First-principles data

WC run on Au₃IrAgPt (#99) (remark: doubtful: it includes the strain energy of another functional's geometry) finished: ΔH_mix relative to PtAg₂Au₃ (P4mm) and PtIr₂Au₃ (P4mm) = 73.86 meV atom⁻¹